Simulation summary

With r²SCAN+rVV10, we obtain for AuSr2O3 in C2/m, #12 a calculated bandgap energy of 1.63 eV.